First-principles data

Task: estimate the r2SCAN ΔSCF on r2SCAN+rVV10 geometries result for an O atom (in C4H9AlO; bonded to C and Al; accepting an H bond from O) of the adsorbed product of the step O-AlMe(OiPr)* + H → O-Al(OiPr)(CH2)* + H2 (earlier: AlMe2(OiPr) monomer binds at O-H and loses Me as CH4) on (101)-oriented α-cristobalite SiO2 with a single-silanol surface concentration of 4.9 × 10¹⁴ cm⁻² (adsorbate coverage of 0.61 per nm²) (remark: its lab check passed, but had no case like this; the product may have lower forms).
Answer: O 1s binding energy (referenced to the vacuum level of the adsorbate-free surface, calibrated to one measured line) 536.79 eV, ΔBE(O 1s) vs. the substrate peak -1.18 eV, O 1s BE shift from the substrate line (initial-state part only) -0.98 eV and screening component of the substrate-referenced oxygen 1s binding-energy shift -0.20 eV

Q: What does r2SCAN ΔSCF on r2SCAN+rVV10 geometries give for a surface O atom (bonded to H and 2 Al, and to Ti of the adsorbate; donating an H bond to O; 1.4 Å below the adsorbate-free surface's top heavy atom) beside intact adsorbed TiF4 on amorphous Al2O3 with a surface OH density of 7.2 nm⁻² (adsorbate coverage of 0.90 per nm²) (remark: its lab check passed, but had no case like this; one small patch, and a learned potential made the glass; the surface is metastable, as it has a lower form; partly dissociated, with a bond stretched by over 18%; a bond of the surface opens)?
A: The O 1s binding energy (referenced to the vacuum level of the adsorbate-free surface, calibrated to one measured line) is 537.20 eV, the ΔBE(O 1s) vs. the substrate peak is 1.17 eV, the O 1s BE shift from the substrate line (initial-state part only) is 0.66 eV and the screening component of the substrate-referenced oxygen 1s binding-energy shift is 0.51 eV.